Calculated properties

HSE06 predicts that Nb on Hf's site in monoclinic HfO2 (P21/c) (charge 0, spin 1/2, about C1 symmetry, nucleus: Hf with 7 O at 2.05 to 2.24 Å, 3.4 Å from the atom with the most spin) has a net spin on the atom (in its Voronoi cell) of 0.005 electrons and a net d spin on the atom (in its PAW sphere) of 0.005 electrons.

r2SCAN on HSE06 geometries predicts that Ga on Si's site next to interstitial O in 4H-SiC (P63mc) (4H polytype, charge 0, spin 1/2, on the quasi-cubic site of Si, about Cs symmetry, nucleus: C with 4 Si at 1.86 to 1.90 Å, 2.83 Å from the atom with the most spin, mean of 2 alike) has a net spin on the atom (in its Voronoi cell) of 0.037 electrons.